Calculated properties

We ran DFT-HSE06 on the (10-10) surface of La3CoAl3Si2 (space group P-62m) (6.1 Å film) and found that its density of electronic states g(E) within roughly 0.2 eV on either side of the Fermi level is 0.537 states/eV per atom.